{"compound": "eta-Ti₄Ni₂O", "system": "partner: Mg(0001)", "method": "r2SCAN+rVV10", "Wad on Mg(0001) (r²SCAN+rVV10) [J/m2]": 3.06}
{"compound": "orthorhombic CuSe₂ (010)/rhombohedral InF₃ (101̄4) junction, coincidence cell 2", "method": "r2SCAN+rVV10", "shortest interfacial contact distance [Å]": 2.13, "interface dipole [eV]": -2.43}
{"compound": "rhombohedral Ba₂NF (101̄4)/tetragonal Sr₂ZnN₂ (001) heterointerface", "method": "r2SCAN+rVV10 with HSE06 band edges", "hole barrier from Ba₂NF into Sr₂ZnN₂ [eV]": -0.513, "electron barrier from Sr₂ZnN₂ into Ba₂NF [eV]": -0.295}
{"compound": "Pt(111) on La2SiO5(100) (X1 oxyorthosilicate structure)", "method": "r2SCAN+rVV10 with HSE06 band edges", "electron barrier height [eV]": 3.55}
{"compound": "WTe₃O₁₂", "space_group": "R3̄, no. 148", "system": "partner: Ag(001)", "method": "r2SCAN+rVV10", "Wad on Ag(001) (r²SCAN+rVV10) [J/m2]": 1.78, "wetting ratio with the silver (001) surface calculated using r2SCAN with the rVV10 van der Waals correction": 0.70, "excess energy per unit area of the interface with silver (001) at the r²SCAN+rVV10 level [J/m2]": 0.79}
{"compound": "tetragonal Ni₂B (101)/cubic CaS (100) junction", "method": "r2SCAN+rVV10", "shortest interfacial contact distance [Å]": 2.25, "interface dipole [eV]": 1.66}
{"compound": "tetragonal SnO₂ (110) with a rhombohedral Ni₃Se₂ (101̄1) overlayer", "method": "r2SCAN+rVV10 with HSE06 band edges", "remark": "this method failed a lab check: a barrier's change between two metals on one substrate", "electron barrier height [eV]": -0.246, "hole barrier height [eV]": 3.10}
{"compound": "Mo on a CdS (0001) substrate", "method": "r2SCAN with HSE06 band edges", "remark": "this method failed a lab check: a barrier's change between two contacts on one III–V crystal; this method failed a lab check: a barrier's change between two nitrides or other such compounds on Si or Ge", "electron barrier height [eV]": -0.0588, "hole barrier height [eV]": 2.22}